We ran r2SCAN on HSE06 geometries on F_O–Sn_Si in alpha-quartz silicon(IV) oxide (charge 0, spin 1/2, about C1 symmetry, nucleus: O with 1 Si at 1.59 Å and 1 Sn at 1.97 Å, 1.97 Å from the atom with the most spin) and found that its oxygen-17 quadrupole coupling constant (QCC) is -4.64 MHz and its Voronoi spin population of the atom is 0.097 electrons.